Computed values

r²SCAN predicts that the random-alloy phase of Sc₀.₅Np₀.₅N (space group Fm3̄m) has an average Sc–N bond length of 2.32 Å and an average Np–N bond length of 2.42 Å. r²SCAN gives the (101̄0) surface plane of CoPdSb₂ (space group P3̄m1) (Sb termination above CoPd) a μ_loc (topmost Co atoms) of 0.71 μ_B. PBE0 predicts that the As_Si defect in alpha-quartz SiO₂ has a charge-state transition level (1+/1-) referenced to the VBM of 4.78 eV. r²SCAN gives the (201) surface of La2Cu2In (space group P4/mbm) (ending in Cu over La) a work function of 3.20 eV. r2SCAN+rVV10 predicts that Pt2GeO6 (space group C2/m) has a monolayer EA of 5.40 eV, a single-layer thickness (outermost atoms, center to center) of 1.93 Å, a layer strain upon isolation from the bulk of -0.3 %, a stacking period per layer in the parent crystal of 4.31 Å and a shortest interatomic distance between layers of 2.94 Å. r²SCAN predicts that the (100) surface plane of LaRh₅Si₂ (space group Immm) (LaRh₅Si₂ termination above LaRh₅Si₂) has an outward displacement of the outermost Rh atoms relative to the slab centre of -0.10 Å, an outward displacement of the outermost Si atoms relative to the slab centre of -0.08 Å and an outward displacement of the outermost La atoms relative to the slab centre of -0.05 Å. r²SCAN predicts that the (100) surface plane of AuSc₃O₆ (space group P1̄) (O termination above Sc) has an outward displacement of the outermost O atoms relative to the slab centre of -0.17 Å. r2SCAN with HSE06 band edges gives Si vacancy in Ge5Si11 (space group P1) (site 1a at 1.0 0.5 0.5) (remark: further charges may be stable) a number of unpaired electrons per defect of charge 0 of 0.00 and a number of unpaired electrons per defect of charge -1 of 1. HSE predicts that the (201̄) surface plane of BeSnAsP (space group Cc) (As termination above Be, from the bulk band edges) has a valence band maximum below the vacuum level of 5.21 eV. HSE gives Si on Ga's site next to Si on In's site in CuAu-I ordered InGaAs2 (space group P-4m2) (an ordered alloy) (remark: Si_Ga–Si_In(+2) can rearrange into a lower defect; shallow levels aren't counted) an only stable defect charge of 2 e. r2SCAN with HSE06 band edges predicts that Ce on Cd's site in CdSiP2 (space group I-42d) (in the growth that favours it most) has a defect formation energy at the valence band maximum (q = +2) of 0.86 eV, a defect formation energy at the valence band maximum (q = +1) of 0.74 eV, a defect formation energy at the valence band maximum (q = 0) of 2.67 eV, a defect formation energy at the valence band maximum (q = -1) of 4.93 eV and a defect formation energy at the valence band maximum (q = -2) of 7.31 eV. r²SCAN predicts that the (131) surface plane of TaNb₂C₃ (space group C2/m) (TaNb₂C₃ termination above TaNb₂C₃) has an outward displacement of the outermost C atoms relative to the slab centre of 0.05 Å, an outward displacement of the outermost Nb atoms relative to the slab centre of -0.13 Å and an outward displacement of the outermost Ta atoms relative to the slab centre of -0.14 Å. r2SCAN+rVV10 with HSE06 band edges gives the V_S defect in MoSeS (space group P3̄m1) (at the allowed chemical potentials that minimize its formation energy) a defect formation energy with EF halfway between the VBM and CBM of 1.80 eV. r²SCAN gives the (110) surface of Zr4ON (space group I41md) (ending in half a plane of ON over 2 Zr) a γ_surf of 2.08 J m-2. r2SCAN with HSE06 band edges predicts that the O_N defect in LaMg₂NbN₄ (space group Pmn2₁) (on the 4b lattice site at 0.22, 0.66, 0.61) (remark: further charges may be stable) has a charge-state transition level (1+/0) referenced to the VBM of 2.97 eV and a charge-state transition level (1+/0) under the CBM of 0.54 eV. r2SCAN with HSE06 band edges predicts that the F_O defect in Ca₂ZnO₃ (space group Cmc2₁) (4a site (0, 0.37, 0.05), most favorable growth conditions for the defect) has a defect formation energy with EF halfway between the VBM and CBM of -0.13 eV.